tetragonal ZrSiSe<sub>4</sub> (I4<sub>1</sub>/amd, tetragonal) / HSE06 / ΔE<sub>f</sub> -0.89 eV/atom
monoclinic CaTiAs<sub>2</sub>O<sub>8</sub> (C2/m, monoclinic) / MACE-MPA-0 (machine-learned potential) / ΔE<sub>f</sub> -2.21 eV/atom
tetragonal CoPt<sub>4</sub>Ni<sub>2</sub>Cu (P4mm, tetragonal) / GGA-PBEsol / ΔE<sub>f</sub> -0.10 eV/atom
cubic Cu<sub>3</sub>Mg (Pm-3m, cubic) / HSE06 / ΔE<sub>f</sub> -0.06 eV/atom
K3SbBr6 (Fm-3m) / PET-OMat-S (machine-learned potential) / ΔE<sub>f</sub> -1.38 eV/atom
tetragonal CaPd<sub>5</sub>AlGa (I4mm, tetragonal) / PET-OMat-S (machine-learned potential) / ΔE<sub>f</sub> -0.73 eV/atom
Ti4N3 (R-3m) / RPA@r2SCAN / ΔE<sub>f</sub> -1.59 eV/atom
hexagonal Ti<sub>4</sub>AlGeC<sub>2</sub> (P-6m2, hexagonal) / r²SCAN / ΔE<sub>f</sub> -0.87 eV/atom
cubic MoTlCl<sub>6</sub> (Fm-3m, cubic) / r2SCAN-L (remark: doubtful: it includes the strain energy of another functional's geometry) / ΔE<sub>f</sub> -1.00 eV/atom
VCrPt6 (P4/mmm) / LDA (remark: doubtful: it includes the strain energy of another functional's geometry) / ΔE<sub>f</sub> -0.32 eV/atom
monoclinic Ge<sub>3</sub>SSe<sub>3</sub>Te<sub>2</sub> (Cm, monoclinic) / r2SCAN+rVV10 (remark: doubtful: it includes the strain energy of another functional's geometry) / ΔE<sub>f</sub> -0.08 eV/atom
tetragonal Mn<sub>3</sub>Pt<sub>4</sub>In (I4/mmm, tetragonal) / r²SCAN (remark: not the ground state; doubtful: it includes the strain energy of another functional's geometry) / ΔE<sub>f</sub> -0.65 eV/atom